Task: estimate the rev-vdW-DF2 result for the (11-20) surface of Co2NiSi6 (space group P-3m1) (3.8 Å film).
Answer: E_vac − E_F 4.90 eV

Q: What does PBEsol give for a neutral missing Si atom (site 2 of 4) in Si4CGe3 (space group R3m) (32-atom supercell)?
A: The DOS near E_F (about ±0.4 eV) is 0.205 states/eV per atom.

Task: estimate the PBEsol result for Sc replacing Ti in ZrTiC2 (space group R-3m) (1 out of 7).
Answer: energy of substitution 0.99 eV

Q: What does PBE give for the (10-10) surface of PtFe (space group R-3m) (5.5 Å film)?
A: The calculated band gap E_g is 0.00 eV.
Experimentally, bulk PtFe (P4/mmm) has a band gap of 0 eV (metallic, no gap).

Task: estimate the HSE06 result for a neutral missing Y atom in YScInN3 (space group P3m1) (24-atom supercell).
Answer: calculated maximum gap around the Fermi energy 1.682 eV, calculated highest occupied to lowest unoccupied eigenvalue gap 0.000 eV, total magnetic moment per cell 2.999 μB and max. atomic spin moment m_s 0.314 μB

Q: What does r2SCAN give for a sheet of GeCrTe3 (space group R-3) (1 layer)?
A: The reciprocal of the direction-averaged inverse hole effective mass is 0.204 mₑ and the max. atomic spin moment m_s is 3.272 μB.

Q: What does PBE+D3(BJ) give for a neutral S antisite on the W site (site 2 of 2) in W2Mo2SSe7 (space group P3m1) (36 atoms per supercell, pure elements as reference)?
A: The E_f is 4.38 eV.

Task: estimate the PET-OMat-S (machine-learned potential) result for Cd replacing In (site 1 of 5) in In5GaP6 (space group Pm) (1 out of 10).
Answer: energy of substitution 0.80 eV

Q: What does r2SCAN+D3(BJ)-ATM give for the (11-20) surface of CsKPtCl3Br3 (space group R3m) (7.5 Å film) (remark: doubtful: it includes the strain energy of another functional's geometry)?
A: The specific surface energy is 0.15 J/m².

Q: What does PET-OMat-S (machine-learned potential) give for Al4P2AsSb (space group Cm)?
A: The cell volume per atom is 23.7 Å3/atom.

Q: What does SevenNet-l3i5 (machine-learned potential) give for Na2BrCl (space group P4/mmm)?
A: The θ_D from the mean sound velocity is 236.5 K.

Q: What does PBE give for a neutral Se vacancy (site 2 of 3) in a sheet of GaSe (36-atom cell)?
A: The ionization potential (IP) is 5.31 eV.

Task: estimate the PBEsol result for a (11-20)-oriented surface of GaAlAs2 (space group P3m1) (d_slab = 10.0 Å).
Answer: ionization potential (IP) 5.31 eV

Q: What does HSE06@PBE give for a (100)-oriented surface of In3P2As (space group Imm2) (d_slab = 8.3 Å)?
A: The calculated smallest direct gap is 1.838 eV.

Q: What does PBEsol give for NiO (space group Fm-3m) (remark: doubtful)?
A: The formation enthalpy is -0.49 eV/atom.
Measurements on NiO (Fm-3m) find a formation enthalpy of -58.4 kcal/mol (NaCl type, 298 K).

Q: What does PET-MAD-S 1.6 (machine-learned potential) give for a (010)-oriented surface of Ga5As3Sb2 (space group Cm) (d_slab = 6.3 Å)?
A: The specific surface energy is 0.63 J/m².

Q: What does PBE give for Au3In (space group Pmmn)?
A: The DOS near E_F (about ±0.2 eV) is 0.302 states/eV per atom.

Task: estimate the PBE result for a (100)-oriented surface of TaW2 (space group Fmmm) (d_slab = 8.0 Å) (remark: doubtful: the cells may differ in a second way, such as a distortion that only some of them made, so their differences needn't come from the stated change).
Answer: E_vac − E_F 4.08 eV

Task: estimate the r2SCAN result for a (010)-oriented surface of Pt2AgCu4Al3 (space group Cm) (d_slab = 8.4 Å) (remark: doubtful: it includes the strain energy of another functional's geometry).
Answer: specific surface energy 1.36 J/m²

Task: estimate the vdW-DF result for a (100)-oriented surface of TiTaGe2Si2 (space group C2) (d_slab = 8.5 Å) (remark: doubtful: it includes the strain energy of another functional's geometry).
Answer: specific surface energy 1.38 J/m²

Task: estimate the PBE result for a (001)-oriented surface of Ti3CN2 (space group Immm) (d_slab = 18.0 Å).
Answer: DOS near E_F (about ±0.2 eV) 0.363 states/eV per atom

Q: What does PBE give for La replacing Y in scheelite-type yttrium chromate(V) (1 out of 4)?
A: The energy of substitution is 0.20 eV.

Q: What does LDA give for a neutral N antisite on the As site (site 1 of 3) in B2NAs (space group Pm) (24 atoms per supercell, pure elements as reference) (remark: doubtful: it includes the strain energy of another functional's geometry)?
A: The E_f is -2.54 eV.

Task: estimate the PBE result for β-Ge3N4 (space group P63/m).
Answer: formation enthalpy -0.03 eV/atom
Experimentally, Ge3N4 (phase not stated) has a formation enthalpy of -63 kJ/mol.

Task: estimate the WC result for CrGe2Se3 (space group Immm).
Answer: DOS near E_F (about ±0.4 eV) 0.289 states/eV per atom, spin polarization near the Fermi level 95.41 % and max. atomic spin moment m_s 3.565 μB

Q: What does rVV10 give for As replacing S (site 1 of 4) in Zr3PtS4Te4 (space group Pm) (1 out of 8)?
A: The DOS near E_F (about ±0.4 eV) is 0.307 states/eV per atom.

Q: What does HSE06@PBE give for a (11-20)-oriented surface of In2AlAs3 (space group P3m1) (d_slab = 8.4 Å)?
A: The ionization potential (IP) is 5.43 eV.

Q: What does PBEsol give for Ga replacing Au in Ti2PdAu (space group Pmm2) (x_Ga = 12.5%)?
A: The DOS near E_F (about ±0.4 eV) is 1.105 states/eV per atom.

Task: estimate the r2SCAN result for ScAg2 (space group I4/mmm) (remark: doubtful: it includes the strain energy of another functional's geometry).
Answer: formation enthalpy -0.30 eV/atom

Q: What does PBE give for Pb replacing Ga in In3GaO6 (space group R3) (1 out of 4)?
A: The lattice parameter a is 5.518 Å, the lattice constant c is 14.61 Å, the mean distance between the dopant and its 6 nearest neighbours is 2.281 Å and the ΔV_atom/V_atom is 3.535 %.

Task: estimate the GFN1-xTB (tight binding) result for Si5Ge3 (space group P-43m).
Answer: cell volume per atom 22.8 Å3/atom

Task: estimate the r2SCAN+SOC result for S substituting for N in rock-salt ThN (space group Fm-3m) (1 in 16).
Answer: DOS near E_F (about ±0.4 eV) 0.429 states/eV per atom